Simulation summary

HISS gives Co<sub>4</sub>Ni<sub>3</sub>Pd<sub>3</sub> (space group P3m1) a mean density of states in a window of roughly ±0.4 eV centred on E<sub>F</sub> of 0.302 states/eV per atom, a spin polarisation near the Fermi level of -26.48 % and a largest on-site spin moment of 2.170 Bohr magnetons.

r²SCAN gives the Zn<sub>Ga</sub> defect in Ca<sub>2</sub>Cu<sub>3</sub>Ga<sub>2</sub> (space group C2/m) (1 out of 8) a substitution energy of 0.47 eV.